initially unpassivated NiAl(110) with iodine adsorbed to an areal density of 4.3 atoms/nm², removal of one surface atom as AlI3(g), 0.92 nm² cell / r²SCAN+rVV10 (remark: not checked against measurements; an upper bound) / removal energy (at the easiest site found, with any ligands taken from the surface): 5.29 eV
alpha-Al2O3 (R-3c), interstitial N, in its lowest form at each charge / DD-r²SCAN (remark: the supercell may bias an open shell's anisotropy; not checked against measurements) / lowest principal value of the elastic dipole (positive if it expands the crystal) (charge 0): 12.4 eV / middle principal value of the elastic dipole (positive if it expands the crystal) (charge 0): 12.9 eV / highest principal value of the elastic dipole (positive if it expands the crystal) (charge 0): 23.2 eV
Ti(OEt)4 adsorbed on α-cristobalite SiO2(101) with 4.9 single silanols per nm², coverage 0.61 per nm², intact / r²SCAN+rVV10 (remark: this method missed its lab check; counts from the monomer, though the vapour can be largely dimers) / adsorption energy (negative if bound): -1.42 eV
third intermediate in the aqueous cleavage of the Si-O bond of Si(NH2)2(OH)-OSiH3 (a cluster model of silicon oxynitride) by acid hydrolysis with H3O⁺, 3 further explicit waters, etchant at 1 mol/L, associative path; at this point: adduct / B3LYP-D4/C-PCM / Si-O distance (bond to the leaving group): 1.644 Å